First-principles data

CuVO4 (Imma), at 300 K; r2SCAN+rVV10; a-axis lattice thermal conductivity: 17 W m⁻¹ K⁻¹; phonon thermal conductivity along b: 7.1 W m⁻¹ K⁻¹; c-axis lattice thermal conductivity: 1.4 W m⁻¹ K⁻¹
monoclinic osmium silicide (OsSi₂) (C2/m); r2SCAN with spin–orbit coupling (remark: The undoped crystal's own electrons and holes change the coefficient by 10 μV/K or more up to 10²⁰ per cm³ at 300 K, up to 10²⁰ at 600 K and up to 10²¹ at 900 K, and the second set's often at heavier doping and lower temperature too. Those values hang on the overlap, and on giving electrons and holes the same relaxation time. HSE06 gives these bands a gap of 0.24 eV); intrinsic σ/τ at 300 K: 16 ×10¹⁸ per Ω m s; intrinsic σ/τ at 600 K: 23 ×10¹⁸ per Ω m s; intrinsic σ/τ at 900 K: 30 ×10¹⁸ per Ω m s
monoclinic GeSiON₂ (Cm); DFT (r2SCAN); average ħω_LO: 96 meV
trigonal InSiS₃ (P3̄1m), holes; r2SCAN with spin–orbit coupling; Seebeck coefficient at 300 K and a carrier concentration of 1e+18 cm⁻³: 632 uV/K; Seebeck coefficient at 300 K and a carrier concentration of 1e+19 cm⁻³: 434 uV/K; Seebeck coefficient at 300 K and a carrier concentration of 1e+20 cm⁻³: 238 uV/K; Seebeck coefficient at 300 K and a carrier concentration of 1e+21 cm⁻³: 71 uV/K
orthorhombic magnesium mercury selenide (MgHg₂Se₃) (Imm2); r2SCAN+rVV10 and r2SCAN; 44 component of the elastic stiffness tensor in Voigt notation: 20.7 GPa; 55 component of the elastic stiffness tensor in Voigt notation: 20.9 GPa; 66 component of the elastic stiffness tensor in Voigt notation: 7.6 GPa
Ta2C (Pnma); DFT (r2SCAN) (remark: without LO-TO splitting); ω_max(Γ): 699 cm^-1
monazite LaPO₄; DFT (r2SCAN); frequency of the most intense IR-active phonon: 1018 cm^-1; intensity of the strongest infrared line: 898 km/mol; total IR intensity: 4770 km/mol; highest polar LO phonon frequency: 1162 cm^-1
monoclinic Ga(SO₄)F (C2/c), n-type conduction; r2SCAN with spin–orbit coupling; maximum S²σ/τ at 300 K: 3.0 ×10¹⁰ W/(m K² s); maximum S²σ/τ at 600 K: 8.5 ×10¹⁰ W/(m K² s); maximum S²σ/τ at 900 K: 15 ×10¹⁰ W/(m K² s)
orthorhombic lutetium aluminum oxide (LuAlO₃) (Pnma), calculated at 600 K; DFT (r2SCAN); κ_L ∥ a (within one 100 nm grain): 3.7 W m⁻¹ K⁻¹; lattice thermal conductivity along the b axis within a single 100 nm grain: 4.2 W m⁻¹ K⁻¹; κ_L along c in a single 100 nm grain: 3.9 W m⁻¹ K⁻¹
Gd2W2O7 (I41/a); r2SCAN+U; rms thermal displacement of Gd atoms parallel to c at 298 K: 0.078 Å; u_rms,⊥c(Gd, 298 K): 0.077 Å; rms thermal displacement of W atoms parallel to c at 298 K: 0.052 Å; u_rms,⊥c(W, 298 K): 0.053 Å; rms thermal displacement of O atoms parallel to c at 298 K: 0.077 Å; u_rms,⊥c(O, 298 K): 0.078 Å
MgAs4 (P41212); DFT (r2SCAN) (remark: signs depend on the cell's orientation); piezoelectric matrix element e14 (stress-charge form): -0.10 C/m2
hexagonal SrAs₂O₆ (P6₃/mcm), holes; r2SCAN with spin–orbit coupling (remark: The holes are so heavy that they may hop rather than move in bands, which the calculation assumes); Seebeck coefficient at 600 K and a carrier concentration of 1e+18 cm⁻³: 878 uV/K; Seebeck coefficient at 600 K and a carrier concentration of 1e+19 cm⁻³: 680 uV/K; Seebeck coefficient at 600 K and a carrier concentration of 1e+20 cm⁻³: 482 uV/K; Seebeck coefficient at 600 K and a carrier concentration of 1e+21 cm⁻³: 284 uV/K